First-principles data

Calculations on ruthenium diffusion along the CSL heterointerface of Rh(111) and O-terminated low-quartz SiO<sub>2</sub>(0001) (13:4 coincidence cell, rotation angle 13.9°, SiO<sub>2</sub> strained by -1.5% and -1.5%) with RPBE (remark: the same calculation in r2SCAN missed its lab check; an idealized interface) yield an activation energy for migration of the Ru–vacancy pair on Rh sites along [-101] of 2.68 eV, an activation energy for migration of the Ru–vacancy pair on Rh sites along [1-21] of 2.68 eV, a ruthenium interstitial or interstitialcy migration barrier in the [-101] direction of 1.60 eV and a ruthenium interstitial or interstitialcy migration barrier in the [1-21] direction of 1.60 eV.
With RPBE, we obtain for Ru diffusion along the coincidence interface of Rh(111) with Al-terminated α-Al<sub>2</sub>O<sub>3</sub>(0001) (3:1 coincidence cell, rotation angle 30°, Al<sub>2</sub>O<sub>3</sub> strained by -2.2% and -2.2%) (remark: the same calculation in r2SCAN missed its lab check; an idealized interface; not relaxed in its magnetic state; the cell's two interfaces act on each other across the thin layer) an activation energy for migration of the Ru–vacancy pair on Rh sites along [-101] of 2.01 eV and an activation energy for migration of the Ru–vacancy pair on Rh sites along [1-21] of 2.01 eV.